crystal, space group, theory, E_form [eV per atom]
ScC3Bi4, "P3m1, #156", r²SCAN+rVV10, -0.11
K2LiSb3O9, "P-3, #147", r²SCAN, -1.73
nickel rhodium antimonide NiRh2Sb3, "P6_3/mmc, #194", r²SCAN+rVV10, -0.44
Sr2CoPdO4, I4/mmm, HSE06, -1.93
TiVGaC, P-3m1, r²SCAN, -0.71
Bi4OTe3IF3, P3m1, r²SCAN, -1.11
sodium nickel ruthenium oxide NaNiRuO4, "Pmc2_1, #26", r²SCAN+U, -1.41
copper oxide Cu4O, "Pmma, #51", r²SCAN, -0.20
Ta6GeBi, "P4/nmm, #129", r²SCAN, -0.10
MgNi3Fe5Cr3O16, "Cm, #8", r²SCAN, -1.93
Li2Mn2GaTe5, P21, r²SCAN, -0.65
rubidium copper palladium sulfide Rb8Cu5Pd7S16, "P-1, #2", r²SCAN+rVV10, -0.76
Li26AgBi9, P31m, r²SCAN+rVV10, -0.59
FeCoAu2, I4/mmm, r²SCAN, 0.15
NbSbSe4, "Cmc2_1, #36", r²SCAN+rVV10, -0.60
CrFeGe, Pbcm, r²SCAN, 0.04
copper nickel hafnium oxide CuNiHfO4, "Pc, #7", r²SCAN+U, -2.21
hafnium iron gallium germanide Hf3Fe3Ga2Ge, "P-62m, #189", r²SCAN, -0.40
Sr4CoFeGa2As2O6, P-4m2, r²SCAN, -2.05
delafossite silver chromium dioxide, -, r²SCAN+U, -1.65
SnGe2, Imm2, r²SCAN, 0.04
RbBaNiIrO6, "R-3m, #166", r²SCAN+U, -1.59
BaCI, "P-3m1, #164", SCAN, -0.96
MgZrSnO4, Pc, r²SCAN+rVV10, -2.83